Simulation summary

Ba₂LuBiO₆ (space group R3̄, No. 148) was studied in r2SCAN, where its mean electron mass equals 0.40 m_e.
Within r2SCAN, ScCdAsSe (space group P3m1, No. 156) is found to have a mean electron mass of 0.77 m_e.
Within r2SCAN, MgHfN₂ (space group I4₁/amd, No. 141) is found to have a mean electron mass of 0.28 m_e.
Within r2SCAN+rVV10, defect chalcopyrite ZnGa₂Te₄ is found to have a mean electron mass of 0.40 m_e.
Within r2SCAN, beta-B2O3 (space group Cmc21) is found to have a mean electron mass of 0.62 m_e.
Mn₃As₂ (space group Pn3̄m, No. 224) was studied in r2SCAN, where its mean electron mass equals 1.04 m_e.
Within r2SCAN, YCuOSe (space group P4/nmm, No. 129) is found to have a mean electron mass of 0.32 m_e.
Within r2SCAN+D4, HgIBr (space group P4₂mc, No. 105) is found to have a mean electron mass of 0.26 m_e.
Within r2SCAN+D4, ZrIrBi (space group F-43m) is found to have a mean electron mass of 0.11 m_e.
Within r2SCAN+rVV10, CrCl₂ (space group Pnnm, No. 58) is found to have a mean electron mass of 3.93 m_e.
Within r2SCAN+rVV10, demicheleite-(Br) (BiSBr) (space group Pnma, No. 62) is found to have a mean electron mass of 0.50 m_e.
Sr₃HgTa₂O₉ (space group P3̄m1, No. 164) was studied in r2SCAN, where its mean electron mass equals 0.70 m_e.